First-principles data

Compound  Space group  System  Method  Remark  Result
interstitially incorporated Ag in amorphous In2O3  -  charge +1, mean over cells' lowest sites  r²SCAN  this method missed its lab check; a learned potential made the glass  distance from Ag to its nearest atom 2.24 Å
CdTe  F-43m  interstitial Ag at the perfect screw dislocation, Burgers vector 1/2⟨110⟩, line along ⟨110⟩, core structure: shuffle set, in the middle of a six-membered ring, one defect per 18.5 Å of line  r²SCAN  -  distance from Ag to its nearest atom (at the core, charge +1) 2.65 Å; Löwdin charge of Ag (at the core, charge +1) 0.35 e; distance of its best site from the core's centre (charge +1) 3.7 Å; excess Voronoi volume of its best site in the clean core (charge +1) -1.3 %